Ba3SrO4 (space group Pm-3m), +4.5% shear strain between [110] and [001]; r2SCAN meta-GGA; energy relative to the unstrained cell: 4.901 meV/atom; shear stress: 1.716 GPa
rhombohedral Sb2ScAlO6 (space group R3m, rhombohedral), under +0.75% shear between [1-100] and [0001]; r2SCAN meta-GGA; energy relative to the unstrained cell: 0.064 meV/atom; shear stress: 0.193 GPa
chalcopyrite BeSiN2 (space group I-42d, tetragonal), -1% (110) biaxial strain; mBEEF; energy relative to the unstrained cell: 3.549 meV/atom; mean in-plane stress, positive in tension: -6.249 GPa
trigonal ZrP2O6F2 (space group P-3m1, trigonal), +1% (0001) biaxial strain; DFT-LDA; energy relative to the unstrained cell: 1.570 meV/atom; mean in-plane stress, positive in tension: 1.871 GPa
rhombohedral AlSiTe (space group R-3m, rhombohedral), under +1.5% shear between [1-100] and [0001]; rev-vdW-DF2; energy relative to the unstrained cell: 0.256 meV/atom; shear stress: 0.207 GPa
CoNi2 (space group I4/mmm), +0.5% biaxial strain in the (001) plane; EAM (force field); energy relative to the unstrained cell: 0.380 meV/atom; mean in-plane stress, positive in tension: 1.047 GPa
monoclinic CuAgB2S2Se2 (space group C2, monoclinic), -1.6% (010) biaxial strain; GGA-PBEsol; energy relative to the unstrained cell: 3.251 meV/atom; mean in-plane stress, positive in tension: -2.074 GPa
LiNbO3-type MgTiO3 (space group R3c, rhombohedral), ε_[0001] = -1%, uniaxial; rigid-ion Morse (force field); energy relative to the unstrained cell: 0.858 meV/atom; uniaxial stress, positive in tension: -2.718 GPa
halite (NaCl), +0.8% (110) biaxial strain; PET-OMAD-S (machine-learned potential); energy relative to the unstrained cell: 0.430 meV/atom; mean in-plane stress, positive in tension: 0.387 GPa
monoclinic SiGe (space group P2_1, monoclinic), -3% [100] uniaxial strain, lateral dimensions fixed; GGA-PBEsol; energy relative to the unstrained cell: 10.26 meV/atom; uniaxial stress, positive in tension: -5.912 GPa
La2Mn2O3Te2 (space group I4/mmm), -0.8% biaxial strain in the (100) plane; GGA-PBEsol; energy relative to the unstrained cell: 0.924 meV/atom; mean in-plane stress, positive in tension: -1.030 GPa
tetragonal B2AsSb (space group P-4m2, tetragonal), ε_[001] = -2.25%, uniaxial; GGA-PBEsol; energy relative to the unstrained cell: 4.970 meV/atom; uniaxial stress, positive in tension: -4.411 GPa
orthorhombic InAlN2 (space group Pmc2_1, orthorhombic), under biaxial strain of -2.4% in the (010) plane, other dimensions fixed; SevenNet-0 (machine-learned potential); energy relative to the unstrained cell: 18.94 meV/atom; mean in-plane stress, positive in tension: -10.15 GPa
monoclinic Cs4AuCuAs2 (space group C2/m, monoclinic), ε_[100] = +1.5%, uniaxial; r2SCAN meta-GGA; energy relative to the unstrained cell: 0.432 meV/atom; uniaxial stress, positive in tension: 0.254 GPa
Mg3CdTeS3 (space group R3m), -0.5% uniaxial strain along [11-20]; r2SCAN meta-GGA; energy relative to the unstrained cell: 0.100 meV/atom; uniaxial stress, positive in tension: -0.252 GPa
tetragonal Ga4Al2P3As3 (space group P-4m2, tetragonal), ε_[100] = +4.5%, uniaxial; r2SCAN meta-GGA; energy relative to the unstrained cell: 16.61 meV/atom; uniaxial stress, positive in tension: 5.357 GPa
tetragonal HgTe (space group P4_2/mnm, tetragonal), under biaxial strain of +1.5% in the (001) plane, other dimensions fixed; DFT-LDA; energy relative to the unstrained cell: 4.455 meV/atom; mean in-plane stress, positive in tension: 1.310 GPa
LuTaS4 (space group C2/c), +1% uniaxial strain along [001]; GGA-PBEsol; energy relative to the unstrained cell: 0.816 meV/atom; uniaxial stress, positive in tension: 1.295 GPa
Co2PtNi (space group I4/mmm), -3% biaxial strain in the (100) plane; EAM (force field); energy relative to the unstrained cell: 12.07 meV/atom; mean in-plane stress, positive in tension: -6.002 GPa
cubic Ba2ZrPbO6 (space group Fm-3m, cubic), ε_[111] = +0.5%, uniaxial; WC; energy relative to the unstrained cell: 0.211 meV/atom; uniaxial stress, positive in tension: 0.939 GPa
tetragonal LuSc3S4F4 (space group I4mm, tetragonal), +0.75% (110) biaxial strain; r2SCAN meta-GGA; energy relative to the unstrained cell: 0.971 meV/atom; mean in-plane stress, positive in tension: 1.429 GPa
diamond (C), ε_[111] = +1.2%, uniaxial; MS0; energy relative to the unstrained cell: 2.975 meV/atom; uniaxial stress, positive in tension: 14.71 GPa
tetragonal LiCuSc2Se4 (space group I-42m, tetragonal), under +3.6% shear between [100] and [001]; rev-vdW-DF2; energy relative to the unstrained cell: 1.225 meV/atom; shear stress: 0.432 GPa
rhombohedral Al4PAsSb2 (space group R3m, rhombohedral), under +2.4% shear between [1-100] and [11-20]; r2SCAN meta-GGA; energy relative to the unstrained cell: 1.901 meV/atom; shear stress: 0.998 GPa
rhombohedral InAl3As2Sb2 (space group R3m, rhombohedral), -3% (0001) biaxial strain; PET-OMAD-S (machine-learned potential); energy relative to the unstrained cell: 18.28 meV/atom; mean in-plane stress, positive in tension: -3.687 GPa
orthorhombic GeSi3 (space group Pmmn, orthorhombic), +1.5% (001) biaxial strain; Tersoff (force field); energy relative to the unstrained cell: 4.106 meV/atom; mean in-plane stress, positive in tension: 2.102 GPa
monoclinic AuPS2 (space group Pm, monoclinic), +2% (100) biaxial strain; PET-MAD-S 1.6+D3(BJ) (machine-learned potential); energy relative to the unstrained cell: 5.036 meV/atom; mean in-plane stress, positive in tension: 1.820 GPa
orthorhombic In3AlAs2Sb2 (space group Cmm2, orthorhombic), ε_[010] = +1%, uniaxial; SevenNet-l3i5 (machine-learned potential); energy relative to the unstrained cell: 0.493 meV/atom; uniaxial stress, positive in tension: 0.509 GPa
monoclinic KNaNb2O6 (space group Pm, monoclinic), -0.75% (001) biaxial strain; GGA-PBEsol; energy relative to the unstrained cell: 0.948 meV/atom; mean in-plane stress, positive in tension: -1.683 GPa
Be2STe (space group I-42d), +3.6% biaxial strain in the (001) plane, other dimensions held; GAM; energy relative to the unstrained cell: 21.26 meV/atom; mean in-plane stress, positive in tension: 4.827 GPa
rock-salt NaBr (space group Fm-3m), +3.38% shear strain between [110] and [001]; WC; energy relative to the unstrained cell: 0.844 meV/atom; shear stress: 0.303 GPa
α-WO3 (space group P4/nmm, tetragonal), under +4.5% shear between [001] and [110]; GGA-PBEsol; energy relative to the unstrained cell: 5.226 meV/atom; shear stress: 2.683 GPa